DFT results

At the transition-state theory on ωB97M-V//r²SCAN+rVV10 level, the reaction [C6H6N]* + GaMe3 → Me* + [C6H6N]GaMe2 (GaMe3 = trimethylgallium) at a full inhibitor layer of aniline (bound by aniline + OH* → C6H6N* + H2O; 4.2 per nm²) on amorphous HfO2 with 6.7 OH per nm² (1.19 nm² cell, gas at 10 Pa) (remark: not checked against measurements; from a constrained structure, not a true saddle; one patch of a glass that a learned potential made; with estimated vibrations) shows a log10 of the rate constant of the reaction from the adsorbed state in s⁻¹ (250 °C) of -7.6. At the transition-state theory on optB88-vdW//r²SCAN+rVV10 level, the reaction [C4H3S]* + Mo(CO)6 → [C4H3S]Mo(CO)5* + CO at a full inhibitor layer of thiophene (bound by thiophene → C4H3S* + ½ H2; 3.9 per nm²) on bare TiN(100) (1.78 nm² cell, gas at 10 Pa) (remark: not checked against measurements; with estimated vibrations) shows a log10 of the reaction probability per collision (250 °C) of -11.2. According to transition-state theory on r²SCAN+rVV10, the reaction C5H14NSi* → CH2* + C4H12NSi* at a full inhibitor layer of (dimethylamino)trimethylsilane (bound by SiMe3(NMe2) → SiC5H14N* + ½ H2; 1.9 per nm²) on bare Ru(0001) surface (1.57 nm² cell) (remark: this method missed its lab check on layers' densities and losses; a lower path may exist; the products may lie far above their lowest places; with estimated vibrations) has a log10 of the reverse rate constant in s⁻¹ (250 °C) of 8.2. At the r²SCAN+rVV10 level, the reaction O-[C3H9Si]* + Co(iPr-amd)2 → O-Co(iPr-amd)* + [C3H9Si]iPr-amd (Co(iPr-amd)2 = bis(N,N'-diisopropylacetamidinato)cobalt) at a full inhibitor layer of (dimethylamino)trimethylsilane (bound by SiMe3(NMe2) + H* → SiC3H9* + C2H7N; 2.8 per nm²) on amorphous SiO2 with 4.1×10¹⁴ OH/cm² (1.45 nm² cell) (remark: not checked against measurements; its electronic state is in doubt; one patch of a glass that a learned potential made; the slab has a lower form) shows a reaction energy (from the separated reactants to the separated products) of 1.49 eV.